Q: What does r²SCAN+U give for the nickel technetium fluoride NiTcF6 (space group R-3)?
A: The volume per atom is 12.4 Å^3/atom.